Relaxed structures from a DFT study of these cases:
- the reaction Zr(tfac)* + F* + Htfac(g) → Zr(tfac)2* + HF(g) (tfac = trifluoroacetylacetonate) at a top Zr atom (originally bonded to 6 F) on β-ZrF4(100)
- the reaction Zr(tfac)2* + 2 F* → Zr vacancy + ZrF2(tfac)2(g) (tfac = trifluoroacetylacetonate) at a top Zr atom (originally bonded to 6 F) on β-ZrF4(100)
- the reaction Zr* + 4 F* → Zr vacancy + ZrF4(g) at a top Zr atom (originally bonded to 6 F) on β-ZrF4(100)
- the reaction Zr* + 4 F* + 2 Htfac(g) → Zr vacancy + ZrF2(tfac)2(g) + 2 HF(g) (tfac = trifluoroacetylacetonate) at a top Zr atom (originally bonded to 6 F) on β-ZrF4(100)
- the etch reaction ZrF4(s) + 2 Htfac(g) → ZrF2(tfac)2(g) + 2 HF(g) (tfac = trifluoroacetylacetonate) of bulk ZrF4 (C2/c)
- a top Zr atom (originally bonded to 6 F) carrying 1 tfac (the surface has 1 F fewer; tfac = trifluoroacetylacetonate) on β-ZrF4(100)
- a top Zr atom (originally bonded to 6 F) carrying 2 tfac (the surface has 2 F fewer; tfac = trifluoroacetylacetonate) on β-ZrF4(100)

They can include metastable forms and reference structures, such as a clean host or a free molecule. Learned potentials proposed many of the starting structures, and made any amorphous part.

A slab (C10F132H8O4Zr32), relaxed in r2SCAN+rVV10 with the first 54 atoms held:
186
Lattice="12.5928 0 0 3.1541 12.1914 0 0 0 32.5" pbc="T T F"
F 8.293 0.229 6.013
F 3.203 1.425 6
F 3.574 6.325 6.014
F 11.076 7.521 6
F 10.513 4.226 6.604
F 6.764 6.041 6.618
F 5.794 10.322 6.604
F 14.638 12.137 6.618
F 1.495 4.386 6.896
F 9.369 10.482 6.896
F 5.878 0.895 7.079
F 13.751 6.991 7.079
F 4.005 3.724 7.285
F 11.879 9.819 7.285
Zr 4.113 1.719 7.613
Zr 2.83 5.574 7.57
Zr 11.987 7.815 7.613
Zr 10.704 11.67 7.57
F 10.845 2.102 8.087
F 6.126 8.197 8.088
F 8.74 5.354 8.188
F 4.021 11.45 8.188
F 11.486 5.972 8.32
F 6.767 12.068 8.32
F 4.787 5.819 8.4
F 12.66 11.915 8.4
Zr 11.532 0.152 8.48
Zr 10.416 4.125 8.471
Zr 6.812 6.248 8.48
Zr 5.697 10.221 8.471
F 7.436 0.999 9.049
F 2.662 2.151 9
F 2.717 7.094 9.049
F 10.536 8.247 9.001
F 0.376 1.393 9.327
F 5.309 2.244 9.284
F 8.855 3.015 9.265
F 12.305 3.808 9.312
F 6.688 4.335 9.289
F 8.249 7.488 9.327
F 13.182 8.34 9.285
F 4.135 9.111 9.265
F 7.586 9.904 9.312
F 14.561 10.431 9.289
F 2.225 4.56 9.396
F 10.1 10.656 9.396
F 10.72 0.757 10.428
Zr 7.088 2.545 10.386
Zr 1.327 2.974 10.4
F 10.132 5.055 10.414
F 6.001 6.853 10.428
Zr 2.369 8.641 10.386
Zr 9.201 9.069 10.4
F 5.413 11.15 10.414
F 6.209 0.958 11.449
F 1.83 1.196 11.449
F 9.711 7.284 11.444
F 8.641 1.647 11.499
F 3.099 3.337 11.492
F 8.028 4.056 11.457
F 13.4 4.644 11.545
F 14.095 7.054 11.455
F 3.922 7.737 11.484
F 10.955 9.433 11.506
F 13.489 9.582 11.544
F 3.308 10.15 11.459
F 8.665 10.748 11.529
F 12.277 2.464 11.562
F 5.623 3.472 11.561
F 7.57 8.553 11.565
Zr 9.382 5.391 12.338
Zr 4.662 11.485 12.344
F 12.21 0.096 12.363
Zr 10.612 1.464 12.37
F 10.286 3.486 12.397
F 7.498 6.197 12.362
Zr 5.882 7.563 12.369
F 5.579 9.583 12.365
F 5.106 5.682 12.761
F 11.39 5.678 12.774
F 6.669 11.78 12.782
F 12.959 11.788 12.757
F 2.706 5.196 13.113
F 12.481 7.881 13.132
F 10.557 11.256 13.132
F 4.615 1.786 13.186
Zr 4.295 3.818 13.17
Zr 13.405 5.99 13.167
Zr 12.18 9.91 13.175
Zr 8.681 12.074 13.155
F 1.503 0.654 13.964
F 6.929 1.241 13.968
F 9.31 1.794 14
F 2.659 2.858 14.041
F 8.595 4.333 14.016
F 9.386 6.75 13.958
F 2.158 7.335 14.044
F 4.558 7.897 13.97
F 14.094 9.735 14.05
F 8.376 10.115 14.009
F 3.927 10.422 14.003
F 11.82 1.864 14.08
F 6.221 3.642 14.075
F 13.108 4.078 14.052
F 7.079 7.965 14.072
F 10.569 8.917 14.088
F 4.898 0.148 15.106
Zr 7.805 2.715 15.104
F 4.18 4.634 15.108
F 12.676 6.319 15.11
Zr 8.849 8.397 15.126
F 12.033 10.715 15.107
Zr 0.981 2.302 15.157
Zr 3.1 8.857 15.156
F 9.586 3.266 16.082
F 2.678 1.476 16.184
F 6.057 2.181 16.177
F 8.03 6.745 16.162
F 3.51 7.055 16.232
F 4.886 9.226 16.15
F 9.743 10.007 16.241
F 0.307 0.701 16.311
F 8.28 0.969 16.262
F 1.925 3.89 16.272
F 10.434 7.514 16.27
F 13.926 8.363 16.264
F 12.195 3.143 16.395
F 2.723 10.465 16.361
F 7.451 9.143 16.456
F 7.366 4.189 16.554
Zr 4.507 1.113 17.046
Zr 3.359 5.141 17.042
Zr 12.365 7.233 17.031
Zr 11.22 11.221 17.058
F 11.529 5.349 17.245
F 6.769 11.457 17.177
F 5.4 5.723 17.257
F 13.248 11.483 17.278
F 4.152 3.218 17.353
F 14.095 6.073 17.4
F 11.879 9.245 17.37
F 9.378 12.178 17.45
F 10.941 1.511 17.71
Zr 10.636 3.528 17.845
Zr 7.34 5.748 17.902
Zr 6.019 9.578 17.945
Zr 15.18 11.882 17.999
F 9.29 5.306 18.156
F 4.516 11.021 18.186
F 7.146 7.667 18.457
F 4.702 8.39 18.674
F 9.075 2.904 18.763
F 4.272 1.155 18.925
F 3.395 5.189 18.932
F 12.26 7.227 18.926
O 14.902 9.98 18.917
F 11.262 11.262 18.949
O 0.632 1.224 18.972
O 11.856 3.628 19.449
H 2.25 7.484 19.384
F 6.877 4.997 19.564
F 6.859 10.147 19.554
O 11.06 0.121 19.834
C 14.456 9.491 20.004
C 1.089 1.389 20.14
H 2.734 0.065 20.298
C 2.161 8.067 20.296
C 12.584 3.573 20.497
C 1.801 0.275 20.826
C 0.904 2.611 20.839
H 3.141 8.026 20.784
H 4.355 11.555 20.771
C 13.678 11.634 20.773
C 13.756 10.275 20.943
H 14.013 7.633 20.96
F 11.399 5.538 21.108
F 8.886 1.081 21.21
C 12.338 4.696 21.52
F 13.47 5.389 21.736
C 9.812 0.328 21.796
H 1.399 2.726 21.792
H 13.311 9.811 21.808
H 2.02 0.506 21.865
F 10.714 1.153 22.369
F 11.954 4.18 22.698
F 12.387 11.809 22.77

A slab (C10F132H8O4Zr32), relaxed in r2SCAN+rVV10 with the first 54 atoms held:
186
Lattice="12.5928 0 0 3.1541 12.1914 0 0 0 32.5" pbc="T T F"
F 8.293 0.229 6.013
F 3.203 1.425 6
F 3.574 6.325 6.014
F 11.076 7.521 6
F 10.513 4.226 6.604
F 6.764 6.041 6.618
F 5.794 10.322 6.604
F 14.638 12.137 6.618
F 1.495 4.386 6.896
F 9.369 10.482 6.896
F 5.878 0.895 7.079
F 13.751 6.991 7.079
F 4.005 3.724 7.285
F 11.879 9.819 7.285
Zr 4.113 1.719 7.613
Zr 2.83 5.574 7.57
Zr 11.987 7.815 7.613
Zr 10.704 11.67 7.57
F 10.845 2.102 8.087
F 6.126 8.197 8.088
F 8.74 5.354 8.188
F 4.021 11.45 8.188
F 11.486 5.972 8.32
F 6.767 12.068 8.32
F 4.787 5.819 8.4
F 12.66 11.915 8.4
Zr 11.532 0.152 8.48
Zr 10.416 4.125 8.471
Zr 6.812 6.248 8.48
Zr 5.697 10.221 8.471
F 7.436 0.999 9.049
F 2.662 2.151 9
F 2.717 7.094 9.049
F 10.536 8.247 9.001
F 0.376 1.393 9.327
F 5.309 2.244 9.284
F 8.855 3.015 9.265
F 12.305 3.808 9.312
F 6.688 4.335 9.289
F 8.249 7.488 9.327
F 13.182 8.34 9.285
F 4.135 9.111 9.265
F 7.586 9.904 9.312
F 14.561 10.431 9.289
F 2.225 4.56 9.396
F 10.1 10.656 9.396
F 10.72 0.757 10.428
Zr 7.088 2.545 10.386
Zr 1.327 2.974 10.4
F 10.132 5.055 10.414
F 6.001 6.853 10.428
Zr 2.369 8.641 10.386
Zr 9.201 9.069 10.4
F 5.413 11.15 10.414
F 6.214 0.958 11.446
F 9.716 7.286 11.434
F 1.828 1.194 11.463
F 8.643 1.642 11.491
F 3.102 3.334 11.47
F 5.618 3.484 11.537
F 8.026 4.052 11.472
F 14.09 7.057 11.47
F 3.918 7.741 11.49
F 10.965 9.442 11.49
F 13.485 9.575 11.537
F 3.302 10.157 11.465
F 8.67 10.744 11.54
F 12.282 2.456 11.561
F 13.399 4.636 11.557
F 7.571 8.549 11.563
Zr 9.386 5.397 12.34
Zr 4.663 11.482 12.345
F 12.212 0.1 12.39
Zr 10.611 1.467 12.369
F 10.293 3.486 12.375
F 7.493 6.192 12.375
Zr 5.884 7.562 12.373
F 5.576 9.581 12.351
F 5.091 5.687 12.754
F 11.398 5.676 12.771
F 6.662 11.785 12.784
F 12.967 11.783 12.757
Zr 4.294 3.811 13.144
F 2.698 5.181 13.103
F 10.571 11.279 13.137
F 4.615 1.789 13.151
Zr 13.404 5.986 13.181
F 12.484 7.882 13.165
Zr 12.178 9.908 13.163
Zr 8.683 12.078 13.158
F 9.395 6.767 13.935
F 1.484 0.631 14.003
F 6.903 1.251 13.985
F 9.3 1.795 13.979
F 2.64 2.815 14.002
F 6.242 3.653 14.031
F 8.666 4.333 14.038
F 4.561 7.907 13.986
F 10.529 8.947 14.024
F 14.127 9.728 14.021
F 8.358 10.162 14.036
F 3.969 10.414 14.03
F 11.818 1.906 14.086
F 13.109 4.075 14.086
F 2.156 7.309 14.077
F 7.078 7.997 14.06
F 4.862 0.208 15.1
Zr 7.808 2.738 15.1
F 4.16 4.574 15.067
F 12.641 6.299 15.125
Zr 8.844 8.409 15.137
F 12.075 10.67 15.11
Zr 0.992 2.289 15.156
Zr 3.099 8.867 15.159
F 8.069 6.749 16.112
F 8.239 0.953 16.215
F 2.627 1.432 16.211
F 6.052 2.245 16.21
F 9.608 3.083 16.165
F 1.96 3.852 16.245
F 3.496 7.068 16.246
F 10.495 7.596 16.206
F 9.784 10.029 16.215
F 12.69 0.752 16.311
F 13.907 8.376 16.251
F 4.855 9.175 16.264
F 2.738 10.457 16.379
F 12.228 3.187 16.488
F 7.463 4.257 16.45
F 7.493 9.172 16.485
Zr 4.507 1.12 17.037
Zr 3.414 5.147 17.013
Zr 12.372 7.25 17.027
Zr 11.243 11.238 17.029
F 5.424 5.56 17.063
F 6.762 11.447 17.132
F 11.256 5.437 17.237
F 13.283 11.647 17.213
F 14.051 6.006 17.318
F 4.1 3.19 17.421
F 11.912 9.276 17.446
F 9.373 12.178 17.403
Zr 10.752 3.564 17.856
Zr 7.4 5.775 17.928
Zr 6.035 9.651 17.97
F 6.423 7.606 18.1
Zr 15.19 11.879 18.067
F 10.8 1.579 18.189
F 4.536 11.165 18.152
F 8.966 4.231 18.452
O 0.732 1.377 18.714
F 8.852 6.794 18.653
O 14.694 9.961 18.838
F 4.293 1.077 18.918
H 1.677 3.697 18.881
F 3.51 5.469 18.877
F 12.349 7.14 18.913
F 11.31 11.444 18.907
O 4.619 8.931 19.298
F 7.271 10.029 19.347
F 11.64 3.842 19.513
F 6.58 5.007 19.453
H 2.962 2.783 19.687
H 12.263 9.356 19.749
C 1.03 1.931 19.813
C 1.924 3.115 19.766
C 14.38 9.347 19.915
O 14.81 12.087 20.12
C 4.036 8.41 20.293
C 13.028 9.547 20.496
H 1.821 3.744 20.647
C 2.696 8.511 20.593
H 12.923 10.596 20.777
F 6.172 7.536 20.868
C 12.148 0.541 21.113
C 0.53 1.491 21.062
C 4.928 7.672 21.313
H 12.86 8.912 21.361
H 2.345 8 21.477
F 4.436 6.464 21.604
H 0.85 1.985 21.965
C 11.506 0.156 22.445
F 10.185 0.377 22.403
F 4.973 8.38 22.459
F 14.848 11.038 22.683
F 12.012 0.838 23.474

A slab (C10F132H8O4Zr32), relaxed in r2SCAN+rVV10 with the first 54 atoms held:
186
Lattice="12.5928 0 0 3.1541 12.1914 0 0 0 32.5" pbc="T T F"
F 8.293 0.229 6.013
F 3.203 1.425 6
F 3.574 6.325 6.014
F 11.076 7.521 6
F 10.513 4.226 6.604
F 6.764 6.041 6.618
F 5.794 10.322 6.604
F 14.638 12.137 6.618
F 1.495 4.386 6.896
F 9.369 10.482 6.896
F 5.878 0.895 7.079
F 13.751 6.991 7.079
F 4.005 3.724 7.285
F 11.879 9.819 7.285
Zr 4.113 1.719 7.613
Zr 2.83 5.574 7.57
Zr 11.987 7.815 7.613
Zr 10.704 11.67 7.57
F 10.845 2.102 8.087
F 6.126 8.197 8.088
F 8.74 5.354 8.188
F 4.021 11.45 8.188
F 11.486 5.972 8.32
F 6.767 12.068 8.32
F 4.787 5.819 8.4
F 12.66 11.915 8.4
Zr 11.532 0.152 8.48
Zr 10.416 4.125 8.471
Zr 6.812 6.248 8.48
Zr 5.697 10.221 8.471
F 7.436 0.999 9.049
F 2.662 2.151 9
F 2.717 7.094 9.049
F 10.536 8.247 9.001
F 0.376 1.393 9.327
F 5.309 2.244 9.284
F 8.855 3.015 9.265
F 12.305 3.808 9.312
F 6.688 4.335 9.289
F 8.249 7.488 9.327
F 13.182 8.34 9.285
F 4.135 9.111 9.265
F 7.586 9.904 9.312
F 14.561 10.431 9.289
F 2.225 4.56 9.396
F 10.1 10.656 9.396
F 10.72 0.757 10.428
Zr 7.088 2.545 10.386
Zr 1.327 2.974 10.4
F 10.132 5.055 10.414
F 6.001 6.853 10.428
Zr 2.369 8.641 10.386
Zr 9.201 9.069 10.4
F 5.413 11.15 10.414
F 6.213 0.953 11.437
F 14.079 7.056 11.447
F 9.716 7.286 11.444
F 1.828 1.194 11.456
F 8.643 1.649 11.499
F 3.085 3.342 11.507
F 8.029 4.053 11.467
F 13.398 4.645 11.54
F 3.918 7.729 11.486
F 10.969 9.445 11.477
F 13.488 9.584 11.532
F 3.309 10.14 11.476
F 8.669 10.741 11.537
F 12.281 2.461 11.563
F 5.619 3.477 11.555
F 7.573 8.547 11.567
Zr 9.385 5.392 12.338
Zr 4.664 11.484 12.348
F 12.214 0.088 12.362
Zr 10.618 1.466 12.369
F 10.294 3.488 12.389
F 7.495 6.19 12.37
Zr 5.879 7.559 12.367
F 5.58 9.58 12.357
F 5.096 5.682 12.766
F 11.393 5.679 12.782
F 6.665 11.785 12.767
F 12.958 11.794 12.755
F 4.606 1.79 13.139
F 2.702 5.188 13.138
F 10.56 11.275 13.133
Zr 4.291 3.814 13.182
Zr 13.407 5.984 13.167
F 12.476 7.888 13.159
Zr 12.181 9.914 13.152
Zr 8.676 12.087 13.151
F 1.5 0.645 13.99
F 6.913 1.258 13.957
F 9.318 1.806 13.996
F 13.121 4.048 14.041
F 8.637 4.329 14.04
F 9.385 6.749 13.951
F 2.171 7.372 13.976
F 4.575 7.902 13.979
F 10.509 8.937 13.981
F 14.121 9.766 14.015
F 8.343 10.16 14.022
F 3.973 10.418 14.042
F 11.82 1.837 14.084
F 2.68 2.839 14.093
F 6.223 3.647 14.059
F 7.083 7.976 14.064
F 4.847 0.21 15.086
Zr 7.814 2.715 15.096
F 4.175 4.622 15.128
F 12.751 6.3 15.108
Zr 8.857 8.424 15.089
Zr 3.083 8.855 15.135
F 12.043 10.642 15.096
Zr 0.966 2.283 15.189
F 8.252 0.928 16.188
F 6.067 2.219 16.199
F 9.497 3.164 16.235
F 8.082 6.781 16.152
F 3.43 7.022 16.18
F 10.484 7.587 16.192
F 13.89 8.371 16.219
F 4.855 9.091 16.246
F 9.754 9.997 16.208
F 2.652 1.473 16.251
F 12.134 3.149 16.349
F 1.893 3.875 16.31
F 0.276 0.703 16.399
F 7.442 9.176 16.431
F 2.71 10.415 16.392
F 7.327 4.255 16.46
Zr 3.332 5.148 17.046
Zr 12.364 7.242 17.032
Zr 11.222 11.224 17.034
Zr 4.515 1.151 17.056
F 11.432 5.414 17.097
F 5.391 5.799 17.177
F 6.789 11.465 17.215
F 13.25 11.582 17.224
F 9.349 12.151 17.333
F 4.146 3.253 17.397
F 14.072 6.067 17.43
F 11.884 9.279 17.436
Zr 7.321 5.763 17.822
F 11.115 1.57 17.944
Zr 10.718 3.597 17.922
Zr 6.045 9.634 17.923
F 9.247 5.285 18.146
F 4.512 10.988 18.102
Zr 15.143 11.813 18.088
F 7.109 7.676 18.406
F 4.438 1.156 18.934
F 3.528 5.4 18.915
F 12.234 7.193 18.917
O 4.672 8.475 18.937
F 11.193 11.497 18.897
O 14.82 9.859 18.989
F 9.347 2.981 19.126
F 12.082 3.937 19.21
O 0.647 0.815 19.287
F 6.827 4.935 19.454
F 2.173 2.967 19.57
F 6.895 10.088 19.555
O 13.971 12.104 19.826
C 14.708 9.174 20.049
C 4.331 8.078 20.105
F 12.385 9.729 20.2
C 0.424 1.562 20.301
H 5.354 6.284 20.529
C 3.058 8.332 20.616
C 1.631 2.427 20.668
C 10.776 0.767 20.764
H 6.3 7.745 20.826
C 5.307 7.305 20.917
C 13.42 9.304 20.897
C 11.871 1.605 21.056
H 8.825 0.084 21.26
F 2.565 1.661 21.254
H 9.072 1.84 21.347
F 1.318 3.412 21.513
F 13.094 8.142 21.478
C 9.521 0.864 21.554
H 2.797 7.858 21.55
H 11.802 2.308 21.871
F 13.65 10.185 21.904
H 5.008 7.26 21.962
H 9.732 0.815 22.624

A slab (C10F132H8O4Zr32), relaxed in r2SCAN+rVV10 with the first 54 atoms held:
186
Lattice="12.5928 0 0 3.1541 12.1914 0 0 0 32.5" pbc="T T F"
F 8.293 0.229 6.013
F 3.203 1.425 6
F 3.574 6.325 6.014
F 11.076 7.521 6
F 10.513 4.226 6.604
F 6.764 6.041 6.618
F 5.794 10.322 6.604
F 14.638 12.137 6.618
F 1.495 4.386 6.896
F 9.369 10.482 6.896
F 5.878 0.895 7.079
F 13.751 6.991 7.079
F 4.005 3.724 7.285
F 11.879 9.819 7.285
Zr 4.113 1.719 7.613
Zr 2.83 5.574 7.57
Zr 11.987 7.815 7.613
Zr 10.704 11.67 7.57
F 10.845 2.102 8.087
F 6.126 8.197 8.088
F 8.74 5.354 8.188
F 4.021 11.45 8.188
F 11.486 5.972 8.32
F 6.767 12.068 8.32
F 4.787 5.819 8.4
F 12.66 11.915 8.4
Zr 11.532 0.152 8.48
Zr 10.416 4.125 8.471
Zr 6.812 6.248 8.48
Zr 5.697 10.221 8.471
F 7.436 0.999 9.049
F 2.662 2.151 9
F 2.717 7.094 9.049
F 10.536 8.247 9.001
F 0.376 1.393 9.327
F 5.309 2.244 9.284
F 8.855 3.015 9.265
F 12.305 3.808 9.312
F 6.688 4.335 9.289
F 8.249 7.488 9.327
F 13.182 8.34 9.285
F 4.135 9.111 9.265
F 7.586 9.904 9.312
F 14.561 10.431 9.289
F 2.225 4.56 9.396
F 10.1 10.656 9.396
F 10.72 0.757 10.428
Zr 7.088 2.545 10.386
Zr 1.327 2.974 10.4
F 10.132 5.055 10.414
F 6.001 6.853 10.428
Zr 2.369 8.641 10.386
Zr 9.201 9.069 10.4
F 5.413 11.15 10.414
F 6.213 0.955 11.444
F 9.716 7.288 11.439
F 1.824 1.193 11.463
F 8.642 1.645 11.494
F 3.097 3.327 11.488
F 5.62 3.48 11.547
F 8.025 4.055 11.472
F 13.395 4.641 11.549
F 14.096 7.061 11.477
F 3.922 7.74 11.481
F 10.969 9.445 11.478
F 13.483 9.581 11.528
F 3.303 10.153 11.465
F 8.675 10.742 11.543
F 12.28 2.46 11.558
F 7.569 8.55 11.563
Zr 9.384 5.399 12.34
Zr 4.663 11.48 12.346
F 12.215 0.099 12.382
Zr 10.615 1.467 12.37
F 10.291 3.488 12.376
F 7.491 6.195 12.378
Zr 5.879 7.563 12.371
F 5.577 9.584 12.36
F 5.094 5.685 12.751
F 11.392 5.674 12.773
F 6.667 11.792 12.775
F 12.969 11.785 12.759
F 2.701 5.174 13.098
Zr 12.176 9.904 13.15
F 10.569 11.282 13.138
F 4.622 1.792 13.156
Zr 4.298 3.817 13.16
Zr 13.401 5.977 13.181
F 12.485 7.88 13.162
Zr 8.684 12.084 13.159
F 9.378 6.766 13.943
F 1.5 0.631 14.002
F 6.908 1.264 13.98
F 9.31 1.805 13.983
F 8.666 4.336 14.045
F 4.539 7.894 13.967
F 10.51 8.943 13.991
F 14.134 9.713 14.001
F 8.342 10.168 14.034
F 3.952 10.42 14.027
F 11.833 1.894 14.078
F 2.677 2.815 14.051
F 6.24 3.663 14.052
F 13.137 4.062 14.076
F 2.147 7.278 14.1
F 7.063 8.008 14.064
F 4.86 0.202 15.11
Zr 7.819 2.742 15.103
F 4.167 4.62 15.088
F 12.61 6.286 15.109
Zr 8.837 8.424 15.126
F 12.08 10.646 15.089
Zr 1.006 2.274 15.168
Zr 3.083 8.857 15.155
F 8.021 6.775 16.118
F 8.249 0.959 16.19
F 2.638 1.396 16.238
F 6.072 2.248 16.213
F 9.616 3.1 16.182
F 10.469 7.605 16.19
F 13.876 8.371 16.222
F 4.907 9.186 16.163
F 9.791 10.038 16.187
F 12.706 0.763 16.327
F 1.951 3.83 16.276
F 3.508 7.087 16.285
F 12.193 3.193 16.417
F 2.753 10.391 16.426
F 7.46 4.269 16.473
F 7.5 9.194 16.512
Zr 4.537 1.13 17.048
Zr 3.391 5.143 17.036
Zr 12.346 7.252 17.007
Zr 11.277 11.239 17.014
F 13.32 11.678 17.1
F 11.213 5.434 17.176
F 5.405 5.595 17.22
F 14.042 6.013 17.278
F 6.808 11.452 17.276
F 4.104 3.189 17.384
F 11.896 9.276 17.438
F 9.401 12.166 17.383
Zr 10.789 3.557 17.846
Zr 7.463 5.777 17.943
Zr 5.966 9.621 17.913
F 4.497 11.166 18.122
Zr 15.162 11.903 18.097
F 10.777 1.581 18.214
F 6.563 7.642 18.237
F 9.002 4.19 18.488
F 8.985 6.746 18.587
O 0.768 1.612 18.704
F 4.461 1.171 18.937
F 3.36 5.281 18.927
F 12.341 7.087 18.881
O 4.308 8.769 18.878
O 14.411 10.063 18.902
F 11.406 11.563 18.864
O 11.905 3.935 19.423
F 6.698 5.111 19.552
F 6.757 10.032 19.594
C 1.349 1.83 19.789
H 5.471 12.104 19.947
C 3.98 8.357 20.042
C 14.361 9.476 20.032
F 15.099 12.18 19.99
F 11.99 9.333 20.217
C 12.859 3.999 20.304
H 5.057 6.567 20.338
C 1.277 3.111 20.454
C 2.078 0.777 20.553
C 2.724 8.653 20.596
C 4.947 7.541 20.823
H 5.931 8.014 20.816
C 13.082 9.73 20.868
H 2.989 1.186 20.986
F 13.723 6.068 21.066
F 12.961 11.032 21.14
F 11.577 5.769 21.22
H 1.963 3.286 21.271
C 12.756 5.166 21.295
H 1.426 0.464 21.375
H 2.501 8.226 21.559
H 4.612 7.389 21.846
F 13.112 9.074 22.041
F 12.921 4.726 22.557
